Calculated properties

At the r²SCAN+U and HSE06 level, AgCaF₆Fe [P4₂nm] shows a highest polar LO phonon frequency of 559 cm^-1. At the HSE06 + spin-orbit coupling level, p-type carriers in Al₅N₃O₃ [Pmm2] shows a S at carrier concentration 1e+18 cm⁻³ and T = 900 K of 774 μV K⁻¹, a S at carrier concentration 1e+19 cm⁻³ and T = 900 K of 576 μV K⁻¹, a S at carrier concentration 1e+20 cm⁻³ and T = 900 K of 377 μV K⁻¹ and a S at carrier concentration 1e+21 cm⁻³ and T = 900 K of 172 μV K⁻¹. At the r²SCAN and r²SCAN+rVV10 level, Ge₂SSe [R3m] (remark: signs depend on the cell's orientation) shows a clamped-ion electro-optic coefficient r33 of 7.33 pm/V, a clamped-ion electro-optic coefficient r51 of 0.37 pm/V, a clamped-ion electro-optic coefficient r22 of -1.56 pm/V and a clamped-ion electro-optic coefficient r13 of 0.29 pm/V. At the r²SCAN + spin-orbit coupling level, negative charge carriers (e⁻) in O₆ScY₃ [Cmc2₁] shows a S at carrier concentration 1e+18 cm⁻³ and T = 300 K of -683 μV K⁻¹, a S at carrier concentration 1e+19 cm⁻³ and T = 300 K of -485 μV K⁻¹, a S at carrier concentration 1e+20 cm⁻³ and T = 300 K of -288 μV K⁻¹ and a S at carrier concentration 1e+21 cm⁻³ and T = 300 K of -101 μV K⁻¹. According to HSE06 + spin-orbit coupling, negative charge carriers (e⁻) in AlCdCuTe₃ [Cm] has a (S²σ/τ)_max at room temperature subject to abs(S) ≥ 100 μV/K of 1.7 ×10¹⁰ W/(m K² s). At the r²SCAN level, SrGaPO [P63mc] shows a frequency of the highest phonon mode of 656 cm^-1, a DOS-weighted average phonon frequency ωav of 248 cm^-1, a Debye temp. (from avg. phonon frequency) of 477 K, a largest phonon band gap of 136 cm^-1, a vibrational zero-point energy of 46.2 meV atom⁻¹ and a gravimetric heat capacity at constant volume (298 K) of 0.423 J/(g K). At the r²SCAN level, Sc5Te3 [P63/mcm] shows a √⟨u_c²⟩ of Sc at 298 K of 0.099 Å, a root mean square atomic displacement (Sc, ⊥ c, 298 K) of 0.093 Å, a √⟨u_c²⟩ of Te at 298 K of 0.089 Å and a root mean square atomic displacement (Te, ⊥ c, 298 K) of 0.083 Å. According to r²SCAN, Pd2ZrO6 [P-31m] (at 300 K) has a lattice thermal conductivity of 24 W m-1 K-1, a phonon thermal conductivity of the isotopically pure crystal of 24 W m-1 K-1, a lattice thermal conductivity at a grain size of 100 nm of 13 W m-1 K-1, a lattice thermal diffusivity αL of 8.8 mm²/s, a constant-volume heat capacity of 2.70 MJ/(m³ K) and a mode-heat-capacity-weighted average anharmonic linewidth as a percentage of frequency of 0.66.